First-principles data

formula & space group & case & measured & theory & remark & computed band gap E$_{g}$ [eV] \\
\hline
Tl2Ti2O7 & C2/m & - & - & HSE & - & 3.24 \\
θ-Al2O3 & C2/m & +3.38% shear strain between [100] and [010] & unstrained Al2O3 (θ, C2/m): band gap = 7.4 eV & DD-r2SCANH & - & 8.44 \\
Co$_{8}$P$_{8}$Te$_{5}$Se$_{3}$ & P1, No. 1 & (001)-plane biaxial strain: -3%, cell clamped out of plane & - & TPSSh & - & 1.01 \\
AlIn$_{4}$As$_{5}$ & Cm, No. 8 & - & - & HSE & - & 0.84 \\
Cd$_{2}$Mg$_{3}$S$_{5}$ & R3m, No. 160 & - & - & r2SCAN+rVV10 & - & 2.19 \\
Ge2SiN4 & Fd-3m & -0.75% biaxial strain in the (001) plane & - & HSE06@PBE & - & 2.89 \\
Ca2LaInSi & I4mm & - & - & rVV10 & - & 0.00 \\
YVNi4 & F-43m & - & - & GGA-PBEsol & not the ground state & 0.00 \\
ZrGeO$_{4}$ & I$\bar{4}$m2, No. 119 & - & - & HSE & - & 4.87 \\
NiPdCoFe & P2/m, No. 10 & +0.5% equibiaxial strain in (001) & - & WC & - & 0.00 \\
AlTaO4 & P1 & - & - & r²SCAN & - & 3.40 \\
PbSrSi & Pnma, No. 62 & - & - & vdW-DF-cx & - & 0.00 \\
Ti$_{3}$SrO$_{7}$ & P2$_{1}$/m, No. 11 & +2% axial strain in the [100] direction & - & HSE & - & 4.02 \\
BiGa$_{2}$Ir$_{4}$Nb$_{4}$Sb & I$\bar{4}$, No. 82 & applied [110]–[001] shear of +2.25% & - & r2SCANh+SOC & - & 1.14 \\
Al$_{4}$N$_{2}$AsP & P3m1, No. 156 & under an applied pressure of 10 GPa & - & r²SCAN & - & 0.00 \\
SrRu2Ga5 & Immm & +4.5% shear strain between [010] and [100] & - & r²SCAN & - & 0.00 \\
TiHf$_{5}$C$_{2}$N$_{4}$ & C2/m, No. 12 & (001)-plane biaxial strain: +1.5%, cell clamped out of plane & - & GGA-PBEsol & - & 0.00 \\
Au2GaSn2 & Cmc21 & -2.4% uniaxial strain along [010] & - & LDA & - & 0.00 \\
ScFeCo & Imma & - & - & r²SCAN & - & 0.00 \\
C$_{20}$H$_{14}$N$_{2}$ & P$\bar{1}$, No. 2 & - & - & non-SCC DFTB+LJ (tight binding) & - & 1.95 \\
Pb2MgZnTe4 & Pm & - & - & DSH & - & 1.84 \\
BiAgCa$_{2}$S$_{4}$ & P2/m, No. 10 & - & - & HSE & - & 2.08 \\
UPdBi2 & P4/nmm & - & - & HSE12s & - & 0.00 \\
LuHI$_{2}$ & P6$_{3}$/mmc, No. 194 & lattice parameters set to LaHI$_{2}$ values & - & HSE06+D3(BJ) & - & 3.49 \\
NbW2Ge2Si4 & Fmm2 & -0.75% uniaxial strain along [010] & - & GGA-PBEsol & - & 0.00 \\
SnO$_{2}$ & P2$_{1}$/c, No. 14 & - & SnO2 (rutile, P42/mnm): band gap = 3.54 eV (298 K, direct) & DD-PBE0 & - & 2.27 \\
Mo$_{2}$WS$_{5}$Te & P3m1, No. 156 & - & - & LDA & doubtful: the gap is so narrow that the bands may be crossed or inverted & 0.09 \\
C4H11NO2Te & Pmn21 & at 6 GPa & - & optB88-vdW & - & 2.55 \\
Ga$_{2}$CoSSe$_{3}$ & P1, No. 1 & - & - & PBE0 & not the ground state & 3.22 \\
MnGe$_{2}$ & P4/mmm, No. 123 & FM spin arrangement & - & GGA-PBEsol & - & 0.00 \\
Rb$_{2}$Cd$_{2}$AsBi & P4mm, No. 99 & - & - & HSE & - & 0.34 \\
Al$_{2}$S$_{3}$ & Cm, No. 8 & - & Al2S3 (P61): band gap = 4.1 eV & BLYP+D3 & - & 1.88 \\